Computed values

Ga4BNP4(010) slab in Cm, 7.2 Å film by HSE06 hybrid DFT => mean distance to the nearest neighbour 2.010 Å, distance between the film's outermost nuclei 6.189 Å, shortest distance between two atoms 1.424 Å
Sn2Co in I4/mcm, platinum on the cobalt site, 1 in 8 by r2SCAN meta-GGA => density of states within about 0.4 eV of the Fermi level 0.463 states/eV per atom
hexagonal GaYO3 in P63cm, rhenium on the gallium site, 1 in 6 by HSE06 hybrid DFT (remark: doubtful: the moment doesn't fit the electron count, so bands are partly filled on this k-mesh) => calculated widest gap near the Fermi level 1.886 eV, calculated gap between filled and empty levels 0.000 eV, net spin moment of the cell 3 μB, largest spin moment on one atom 2.598 μB
AgAu3Cs4 in Pmm2, neutral vacant gold site (site 3 of 3), 32-atom cell by HSE06 hybrid DFT => calculated gap between filled and empty levels 0.000 eV